Computed values

Formula & Space group & System & Method & Remark & Defect formation energy [eV] \\
\hline
AgMnTiS4 & Imma & neutral Mn interstitial, 28-atom cell, from the pure elements & DFT-PBEsol & - & 0.75 \\
tetragonal TiCu₃Zn₄ & P4/mmm & neutral Zn-on-Ti antisite, pure-element reservoirs, 32-atom supercell & DFT-PBEsol & - & 0.66 \\
triclinic CaV₄O₈ & P1 & neutral vanadium vacancy defect (site 2 of 4), pure-element reservoirs, 26-atom supercell & DFT-PBEsol & doubtful: it relaxed to a cell whose proportions differ from the given one's by over 8% & 2.08 \\
quadruple perovskite SrFe₄Cu₃O₁₂ & - & neutral Fe-on-Cu antisite, pure-element reservoirs, 40-atom supercell & DFT-PBEsol & doubtful & -1.05 \\
ZrTiFe2 & P4/mmm & neutral Zr vacancy, 32-atom cell, from the pure elements & DFT-r2SCAN & - & 3.05 \\
Ir2RhGa4 & I4/mmm & neutral H interstitial, 28-atom cell, from the pure elements & r2SCAN+SOC & doubtful: it includes the strain energy of another functional's geometry & 0.56 \\
orthorhombic Zr₅Al₂Sb & Fmmm & neutral Al vacancy defect, pure-element reservoirs, 32-atom supercell & MS-PBEl & - & 2.45 \\
orthorhombic Na₂NiVF₇ & Imma & neutral F vacancy defect (next to 1 V), pure-element reservoirs, 44-atom supercell & DFT-HSE06 & not the ground state; doubtful: it includes the strain energy of another functional's geometry & 5.31 \\